DFT results

r²SCAN gives amorphous Hf47Al31Si22 oxide (remark: a learned potential made the glass) an ε(0) of 12.0.
r²SCAN gives amorphous hafnium titanium zirconium oxide (Hf0.83Ti0.09Zr0.08O2) (remark: a learned potential made the glass) an ε(0) of 20.1.
r²SCAN predicts that amorphous Ti85Ge15 oxide (remark: a learned potential made the glass) has an ε(0) of 23.2.
r²SCAN gives a-As–Sb–Te–S (27 at.% As, 32 at.% Sb, 27 at.% Te and 14 at.% S) (remark: a learned potential made the glass) an ε(0) of 34.6.
r²SCAN gives a-As–Sb–Te (20 at.% As, 34 at.% Sb and 46 at.% Te) (remark: a learned potential made the glass) an ε(0) of 37.5.
r²SCAN gives a-ZrHfNbSrOx (Zr:Hf:Nb:Sr = 36:26:23:15) (remark: a learned potential made the glass) an ε(0) of 19.5.
r²SCAN predicts that amorphous Zn35Ga32Al22Sn11 oxide (remark: a learned potential made the glass) has an ε(0) of 12.4.
r²SCAN gives amorphous zinc tin oxide (Zn0.68Sn0.32O1.32) (remark: a learned potential made the glass) an ε(0) of 15.5.
r²SCAN gives a-Al-Si-B-O-N (cation ratio Al:Si:B = 60:26:14, N/(N+O) = 0.33) (remark: a learned potential made the glass) an ε(0) of 7.87.
r²SCAN predicts that a-SiYOx (Si:Y = 81:19) (remark: a learned potential made the glass) has an ε(0) of 5.88.
r²SCAN predicts that a-Si-O-N (N/(N+O) = 0.11) (remark: a learned potential made the glass) has an ε(0) of 4.29.
r²SCAN predicts that a-Hf-Sc-Zr-O-N (cation ratio Hf:Sc:Zr = 44:32:24, N/(N+O) = 0.11) (remark: a learned potential made the glass) has an ε(0) of 23.7.
r²SCAN gives a-HfLaAlZrOx (Hf:La:Al:Zr = 42:31:15:12) (remark: a learned potential made the glass) an ε(0) of 20.5.
r²SCAN gives a-(Hf0.66Zr0.34)O2 (remark: a learned potential made the glass) an ε(0) of 21.1.
r²SCAN predicts that a-Ge–Sb–Se (35 at.% Ge, 15 at.% Sb and 50 at.% Se) (remark: a learned potential made the glass) has an ε(0) of 23.7.
r²SCAN gives a-Si-B-O-N (cation ratio Si:B = 58:42, N/(N+O) = 0.18) (remark: a learned potential made the glass) an ε(0) of 4.29.
r²SCAN gives a-SnGaWOx (Sn:Ga:W = 63:27:10) (remark: a learned potential made the glass) an ε(0) of 13.0.
r²SCAN gives a-HfSrOx (Hf:Sr = 62:38) (remark: a learned potential made the glass) an ε(0) of 16.2.
r²SCAN gives a-InSiSnOx (In:Si:Sn = 63:26:11) (remark: a learned potential made the glass) an ε(0) of 12.1.
r²SCAN predicts that a-HfTiLaOx (Hf:Ti:La = 63:20:17) (remark: a learned potential made the glass) has an ε(0) of 20.1.
r²SCAN gives amorphous Si57Y30B13 oxide (remark: a learned potential made the glass) an ε(0) of 8.14.
r²SCAN gives a-Si-Al-O-N (cation ratio Si:Al = 51:49, N/(N+O) = 0.33) (remark: a learned potential made the glass) an ε(0) of 8.30.
r²SCAN predicts that a-ZrHfTaOx (Zr:Hf:Ta = 77:14:9) (remark: a learned potential made the glass) has an ε(0) of 23.4.
r²SCAN predicts that amorphous zirconium hafnium silicon titanium oxide (Hf/(Zr+Hf+Si+Ti) = 0.28, Si/(Zr+Hf+Si+Ti) = 0.22, Ti/(Zr+Hf+Si+Ti) = 0.2) (remark: a learned potential made the glass) has an ε(0) of 18.1.